| Compound | Case | Functional | Remark | Result |
|---|---|---|---|---|
| reaction Al(iPr-amd)I* → Al(iPr-amd)* + I* on Al/Cu-terminated θ-CuAl2(101) | iPr-amd: N,N'-diisopropylacetamidinate | optB88-vdW//rev-vdW-DF2 | the same calculation in rev-vdW-DF2 missed its lab check; the top lies below the separated reactants or products | activation barrier from the adsorbed reactant 0.09 eV |
| reaction Ru(CH2CHCH2)2(cod)* → Ru(CH2CHCH2)2* + cod* on Ru(0001) precovered with 1.9 CH2CHCH2 per nm² | 1.59 nm² cell, cod: 1,5-cyclooctadiene | optB88-vdW//rev-vdW-DF2 | the same calculation in rev-vdW-DF2 missed its lab check on clean surfaces' barriers; DFT didn't follow the whole path; the saddle is mainly another motion than the bond's breaking | activation barrier from the adsorbed reactant 2.19 eV; energy of the transition state relative to the gas-phase reactant 0.83 eV |
| dissociation of adsorbed SiH2Cl2 into adsorbed SiH2Cl and adsorbed Cl on the Si-terminated (011) surface of PtSi (b < a < c setting) precovered with 15.8 Si per nm² | supercell area of 1.58 nm² | r2SCAN+rVV10//rev-vdW-DF2 | the same calculation in rev-vdW-DF2 missed its lab check on clean surfaces' barriers; the search may have missed a lower arrangement of the layer | activation barrier from the adsorbed reactant 0.60 eV; energy of the transition state relative to the gas-phase reactant 0.17 eV |
| CHCHCHC* dissociation into CHCHCH* and C* on Rh(100) | - | optB88-vdW//rev-vdW-DF2 | the same calculation in rev-vdW-DF2 missed its lab check | activation barrier from the adsorbed reactant 0.76 eV |
| the reaction AlH(EtCp)* → AlH* + (EtCp)* on Al/Ru-terminated RuAl(110) | - | optB88-vdW//rev-vdW-DF2 | the same calculation in rev-vdW-DF2 missed its lab check; an adsorbate's ring lies on the surface, and has nearly left its metal | activation barrier from the adsorbed reactant 0.56 eV |
| dissociation of adsorbed Mo(cyclo[CCHCHCHCH])(CO)2(NO) into Mo(CO)2(NO)* and cyclo[CCHCHCHCH]* on Mo(110) | - | RPBE//rev-vdW-DF2 | a ligand is bound by another atom than usual; an adsorbate's ring lies on the surface, and has nearly left its metal; the barrier may be far too high, as the path may not begin at the reactant's lowest pose | activation barrier from the adsorbed reactant 1.12 eV |
| dissociation of adsorbed SiH4 into adsorbed SiH3 and H on the I-covered, Si-terminated NbSi2(10-12) surface (5.2 I nm⁻²) | supercell area of 1.53 nm² | r2SCAN+rVV10//rev-vdW-DF2 | the same calculation in rev-vdW-DF2 missed its lab check on clean surfaces' barriers; the layer rearranges into a higher form than its reference, and a lower one may exist; the surface itself rearranges | activation barrier from the adsorbed reactant 0.23 eV |
| reaction cyclo[CH2CH2CHCHCH]* → CpH* + H* on Al/Cu-terminated η2-CuAl(001) (axes b < c < a) | - | optB88-vdW//rev-vdW-DF2 | the same calculation in rev-vdW-DF2 missed its lab check | activation barrier from the adsorbed reactant 1.17 eV |
| reaction Hf(MeCp)(NH3)* → Hf(NH3)* + (MeCp)* on Hf/N-terminated HfN(100) | - | rev-vdW-DF2 | this method missed its lab check; the saddle has no imaginary mode on a rigid slab; DFT didn't follow the whole path | activation barrier from the adsorbed reactant 1.30 eV |
| SiI3N(C(CH3)(NCH(CH3)2))(CH(CH3)2)* → SiI2N(C(CH3)(NCH(CH3)2))(CH(CH3)2)* + I* on the Co/Si-terminated CoSi2(110) surface | - | r2SCAN+rVV10//rev-vdW-DF2 | the same calculation in rev-vdW-DF2 missed its lab check; a lower, chelated state may have been missed; further bonds break past the saddle | activation barrier from the adsorbed reactant 0.35 eV |
| the reaction SiH3N(CH3)2* → N(CH3)2* + SiH3* on Si-terminated tetragonal MoSi2(112) precovered with 8.1 Cl per nm² | 1.24 nm² cell | r2SCAN+rVV10//rev-vdW-DF2 | the same calculation in rev-vdW-DF2 missed its lab check on clean surfaces' barriers; the surface itself rearranges; the layer has a lower arrangement that the search missed; the layer rearranges into a higher form than its reference, and a lower one may exist; may include a further rebuilding of the surface | activation barrier from the adsorbed reactant 3.45 eV |
| C2* → 2 C* on the Al-terminated NiAl(100) surface | - | r2SCAN+rVV10//rev-vdW-DF2 | the same calculation in rev-vdW-DF2 missed its lab check; the saddle has no imaginary mode on a rigid slab | activation barrier from the adsorbed reactant 2.07 eV |
| surface reaction SiHCl3* → SiHCl2* + Cl* on silicon-terminated TaSi2(10-12) precovered with 3.9 N(CH3)2/nm² | supercell area of 1.53 nm² | rev-vdW-DF2 | this method missed its lab check on clean surfaces' barriers; the barrier may be too low, as DFT didn't follow the whole path | activation barrier from the adsorbed reactant 1.12 eV; energy of the transition state relative to the gas-phase reactant 0.78 eV |
| bond scission in SiH3N(CH3)2* yielding SiH2N(CH3)2* + H* on TiSi2(111) (Strukturbericht C54, Si-terminated, 8.8 preadsorbed Si* per nm²) | supercell area of 1.36 nm² | r2SCAN+rVV10//rev-vdW-DF2 | the same calculation in rev-vdW-DF2 missed its lab check on clean surfaces' barriers | activation barrier from the adsorbed reactant 0.69 eV; reverse activation barrier from the separately adsorbed products 1.00 eV; energy of the transition state relative to the gas-phase reactant -0.29 eV |
| the reaction NiCp(NO)* → Ni(cyclo[CCHCHCHCH])(NO)* + H* on Ni-terminated δ-Ni2Si(100) (axes b < a < c) precovered with 7.6 H per nm² | 1.05 nm² cell | r2SCAN+rVV10//rev-vdW-DF2 | the same calculation in rev-vdW-DF2 missed its lab check on clean surfaces' barriers; the layer rearranges into a higher form than its reference, and a lower one may exist; the barrier may be too high, as the path starts above the reactants' lowest state | activation barrier from the adsorbed reactant 1.77 eV |
| reaction Al(EtCp)* → Al* + (EtCp)* on Al-terminated Ni2Al3(10-11) | - | rev-vdW-DF2 | this method missed its lab check; DFT didn't follow the whole path | activation barrier from the adsorbed reactant 0.61 eV; energy of the transition state relative to the gas-phase reactant -1.27 eV |